Crystal; System; Method; Remark; ¹⁷O quadrupole coupling constant (C_Q) [MHz]
InGaZnO₄ (amorphous, low density, 5.53 g/cm³); "O atom (bonded to 1 In, 1 Ga and 1 Zn; 2.82 Å from the defect) at an O vacancy holding two H (charge 0; as two H on metals; the missing O was bonded to 1 In, 1 Ga and 1 Zn; nearest metals Zn at 2.6 Å, In at 2.6 Å, Ga at 2.7 Å, Zn at 2.9 Å and Zn at 3.2 Å)"; HSE06 on r²SCAN geometries; "such values missed their lab check; a learned potential made the glass"; 5.04